* halite-structure MgO with 2 Sc plus 2 Li on the Mg sublattice, 16 formula units per cell, lowest arrangement found, stress-free, space group C2/m, pseudocubic axes a ≤ b ≤ c: PBEsol on r²SCAN+rVV10 geometries (remark: this method missed its lab check) optical dielectric constant ε_opt (E ∥ a) 3.47, electronic dielectric constant ε_∞ along b 3.44, high-frequency dielectric constant along c 3.44
* the reaction CH3CH2I* → CH2CH2I* + H* on Mo(110) precovered with 1.7 C6H6 per nm², 1.75 nm² cell: r²SCAN+rVV10//rev-vdW-DF2 (remark: the same calculation in rev-vdW-DF2 missed its lab check on clean surfaces' barriers; the saddle is mainly another motion than the bond's breaking; a reactant or product has no intact minimum; further bonds break past the saddle; the top lies below the separated reactants or products) activation energy (E_a) relative to the adsorbed reactant state -0.02 eV
* α-quartz SiO2, Zr–K defect pair (Zr(Si)–K(i)), charge 0, spin 1/2, about C1 symmetry: PBEsol on HSE06 geometries (remark: this charge is never the stable one) spin population summed over all K atoms 0.01 electrons, spin population summed over all O atoms 0.37 electrons, spin population summed over all Si atoms 0.04 electrons, spin population summed over all Zr atoms 0.57 electrons
* gaseous ScEt3, name: triethylscandium: binary-encounter-Bethe (BEB) theory on G0W0 levels//ωB97X-D3(BJ) (remark: not checked against measurements) total EI cross section (70 eV) 23.8 Å², total EI cross section (100 eV) 22.8 Å², total EI cross section (200 eV) 17.7 Å², total EI cross section (500 eV) 10.3 Å², total EI cross section (1000 eV) 6.17 Å²